gaseous CrCpF, name: (cyclopentadienyl)fluorochromium by r2SCAN-D4//ωB97X-D3(BJ) (remark: not checked against measurements) → IP_vert 6.96 eV, first adiabatic ionization energy 6.75 eV, vertical electron affinity (VEA) 0.67 eV, adiabatic electron affinity (EA_a) 0.98 eV, anion VDE 1.62 eV
gaseous HfCl4(CO), name: carbonyltetrachlorohafnium by CCSD(T)//ωB97X-D3(BJ) (remark: not checked against measurements) → IP_vert 11.65 eV, first adiabatic ionization energy 10.70 eV, vertical electron affinity (VEA) 0.72 eV, adiabatic electron affinity (EA_a) 1.79 eV, anion VDE 2.74 eV
gaseous CoCp(CO)(thf), name: carbonyl(cyclopentadienyl)(tetrahydrofuran)cobalt by r2SCAN-D4//ωB97X-D3(BJ) (remark: not checked against measurements; a ground state's spin is unsure) → IP_vert 6.21 eV, first adiabatic ionization energy 5.70 eV, adiabatic EA (anion relaxes to weakly associated fragments) 0.95 eV
gaseous B(OEt)3, name: triethoxyborane (TEB) by CCSD(T)//ωB97X-D3(BJ) (remark: not checked against measurements) → IP_vert 10.35 eV, first adiabatic ionization energy 9.88 eV